Calculated properties

With PBEsol, we obtain for tetragonal WMo5 (space group No. 123) (-1.6% strain applied along the [001] axis) a unit cell dimension a of 3.148 Å, a c lattice constant of 9.259 Å, a ρ_calc of 12.01 g/cm^3, a mean NN distance of 2.708 Å, a shortest Mo nearest-neighbour distance of 2.706 Å and a d_max from Mo to its first coordination shell of 2.712 Å.
With PBEsol, we obtain for trigonal ordered Sn0.5Si0.125Ge0.375 (space group No. 156) (-1.5% (0001) biaxial strain) a unit cell dimension a of 4.221 Å, a c lattice constant of 14.28 Å, a ρ_calc of 5.430 g/cm^3, a mean NN distance of 2.556 Å, a shortest Ge nearest-neighbour distance of 2.460 Å and a d_max from Ge to its first coordination shell of 2.648 Å.